Formula  Case  Functional  Remark  Result
α-cristobalite SiO2(101) with 4.9 Q3 silanols per nm² before adsorption, after taking up 4.9 HCl per nm²  reaction HCl(g) → HCl(surface, split or whole), 1.63 nm^2 surface supercell  RPBE//r2SCAN+rVV10  not checked against measurements  mean differential reaction energy over the range from zero to this coverage -0.16 eV; average ΔE of reaction over the coverage range from 3.7 per nm² to the present coverage -0.26 eV
β-Si3N4(0001) with 6.0 NH2 and 6.0 NH per nm², after replacing 2.0 NH2 per nm² by F  reaction NH2(surface) + HF(g) → F(surface) + NH3(g), 1.50 nm² cell  RPBE//r2SCAN+rVV10  not checked against measurements  mean differential reaction energy over the range from zero to this coverage -1.18 eV; average ΔE of reaction over the coverage range from 0.7 per nm² to the present coverage -1.21 eV
O adsorbed on clean NiAl(110), coverage 8.7 nm⁻²  reaction 1/2 O2(g) → O(surface), 0.92 nm^2 surface supercell  rev-vdW-DF2//r2SCAN+rVV10  r2SCAN+rVV10 missed its lab check; a rebuilt layer, which a real surface needn't reach; r2SCAN+rVV10's magnetism here may be an artefact  mean differential reaction energy over the range from zero to this coverage -3.72 eV; average ΔE of reaction over the coverage range from 4.3 per nm² to the present coverage -3.92 eV
initially bare Al(110), after adsorbing 4.4 O per nm²  reaction H2O(g) → O(surface) + H2(g), 0.90 nm² cell  r2SCAN+rVV10  this method missed its lab check; a rebuilt layer, which a real surface needn't reach  mean differential reaction energy over the range from zero to this coverage -2.08 eV